Calculated properties

ZrHfO4 (Pc), Sr-Y pair (Sr_Hf–Y_Hf), polar orthorhombic phase, Hf and Zr in alternate (001) planes, charge 0, spin 1/2, about C1 symmetry, nucleus: Zr with 7 O at 2.06 to 2.23 Å, 2.13 Å from the atom with the most spin by PBEsol on HSE06 geometries (remark: a lower, rearranged state exists) -> ⁹¹Zr quadrupole coupling constant CQ 31.4 MHz, site spin magnetisation (Voronoi-cell integration) -0.015 electrons
monoclinic ZrO2, Ga-N pair (Ga_Zr–N_O), charge +3, spin 1/2, on the O site with 3 Zr at a mean 2.09 Å, about C1 symmetry, nucleus: Zr with 7 O at 2.03 to 2.43 Å, 3.44 Å from the atom with the most spin by HSE06 -> ⁹¹Zr quadrupole coupling constant CQ -44.3 MHz, quadrupole asymmetry parameter 0.50, site spin magnetisation (Voronoi-cell integration) 0.005 electrons, s contribution to the site's PAW-sphere spin magnetisation 0.001 electrons, Np↑ − Np↓ in the atom's PAW sphere 0.001 electrons, integrated d spin density inside the atomic PAW sphere 0.002 electrons